## Ca2In8Bi (P4/mmm)
r²SCAN results
n(Bi 6p) per atom summed over filled states: 3.0
centroid of the occupied Bi 6p PDOS (E_F = 0): -2.96 eV

## Cl₆CsPbPu (C2)
r2SCAN+U results
fully spin-polarised energy range at the top of the valence band: 1.26 eV
energy of the other spin channel's band edge above the conduction band minimum: 1.67 eV